DFT results

r²SCAN predicts that Hf0.5Zr0.5O2 + 6.25 at.% Ca (cation basis), orthorhombic Pbca, antipolar, with 3.12% of O sites empty to balance the dopant charge (clamped to the polar phase's (111) plane at -2% biaxial strain, in its own lowest orientation, one quasi-random Hf15Zr15Ca2O62 cell) (remark: not checked against measurements) has an energy relative to the polar o-phase (Pca2_1) film of -21.1 meV per formula unit.
DFT-LDA gives tetragonal Hf0.5Zr0.5O2 (P42/nmc) (clamped to the polar phase's (101) plane at +3% biaxial strain, in its own lowest orientation, one quasi-random Hf16Zr16O64 cell) (remark: the same calculation in r2SCAN+rVV10 missed its lab check; the tetragonal cell is distorted, and is tetragonal only on average) an energy relative to the polar o-phase (Pca2_1) film of 4.7 meV per formula unit.
GGA-PBEsol gives polar orthorhombic (Pca21) ZrO2 with Zn on 3.12% of the cation sites and compensating vacancies on 1.56% of the O sites (clamped to the polar phase's (001) plane at 0% biaxial strain, in its own lowest orientation, one quasi-random Zr31ZnO63 cell) (remark: not checked against measurements) an energy relative to the polar o-phase (Pca2_1) film of 0.0 meV per formula unit.
GGA-PBEsol gives polar orthorhombic (Pca21) HfO2 with La on 6.25% of the cation sites and compensating vacancies on 1.56% of the O sites (clamped to the polar phase's (001) plane at -2% biaxial strain, in its own lowest orientation, one quasi-random Hf30La2O63 cell) (remark: not checked against measurements) an energy relative to the polar o-phase (Pca2_1) film of -22.4 meV per formula unit.
HSE06 on r2SCAN+rVV10 geometries predicts that antipolar orthorhombic (Pbca) HfO2 with uncompensated vacancies on 1.56% of the O sites (clamped to the polar phase's (001) plane at 0% biaxial strain, in its own lowest orientation, Hf32O63 cell) (remark: not checked against measurements) has an energy relative to the polar o-phase (Pca2_1) film of -12.3 meV per formula unit.
GGA-PBEsol gives polar orthorhombic (Pca21) Hf0.5Zr0.5O2 with Ti on 12.5% of the cation sites (clamped to the polar phase's (001) plane at -2% biaxial strain, in its own lowest orientation, one quasi-random Hf14Zr14Ti4O64 cell) (remark: not checked against measurements) an energy relative to the polar o-phase (Pca2_1) film of -17.0 meV per formula unit.
GGA-PBEsol predicts that Hf0.5Zr0.5O2 + 6.25 at.% Sr (cation basis), orthorhombic Pbca, antipolar, with 3.12% of O sites empty to balance the dopant charge (clamped to the polar phase's (111) plane at -2% biaxial strain, in its own lowest orientation, one quasi-random Hf15Zr15Sr2O62 cell) (remark: not checked against measurements) has an energy relative to the polar o-phase (Pca2_1) film of -26.2 meV per formula unit.
DFT-LDA gives HfO2 + 6.25 at.% Y (cation basis), orthorhombic Pbca, antipolar, with 1.56% of O sites empty to balance the dopant charge (clamped to the polar phase's (111) plane at 0% biaxial strain, in its own lowest orientation, one quasi-random Hf30Y2O63 cell) (remark: not checked against measurements) an energy relative to the polar o-phase (Pca2_1) film of -9.9 meV per formula unit.
DFT-LDA gives ZrO2 in the tetragonal P42/nmc structure with Be replacing 3.12% of the cations, charge-balanced by vacancies on 1.56% of the O sites (clamped to the polar phase's (111) plane at 0% biaxial strain, in its own lowest orientation, one quasi-random Zr31BeO63 cell) (remark: the same calculation in r2SCAN+rVV10 missed its lab check) an energy relative to the polar o-phase (Pca2_1) film of -22.9 meV per formula unit.
GGA-PBEsol gives tetragonal (P42/nmc) Hf0.5Zr0.5O2 with Ga on 12.5% of the cation sites and compensating vacancies on 3.12% of the O sites (clamped to the polar phase's (001) plane at -2% biaxial strain, in its own lowest orientation, one quasi-random Hf14Zr14Ga4O62 cell) (remark: the same calculation in r2SCAN+rVV10 missed its lab check; the tetragonal cell is distorted, and is tetragonal only on average) an energy relative to the polar o-phase (Pca2_1) film of -40.9 meV per formula unit.
DFT-LDA gives the nonpolar orthorhombic Pbcn polymorph of HfO2 at an Sn cation fraction of 6.25% (clamped to the polar phase's (001) plane at +2% biaxial strain, in its own lowest orientation, one quasi-random Hf30Sn2O64 cell) (remark: not checked against measurements) an energy relative to the polar o-phase (Pca2_1) film of 150.4 meV per formula unit.
r²SCAN gives polar orthorhombic (Pca21) Hf0.5Zr0.5O2 with Sr on 3.12% of the cation sites and compensating vacancies on 1.56% of the O sites (clamped to the polar phase's (001) plane at 0% biaxial strain, in its own lowest orientation, one quasi-random Zr16Hf15SrO63 cell) (remark: not checked against measurements) an energy relative to the polar o-phase (Pca2_1) film of 0.0 meV per formula unit.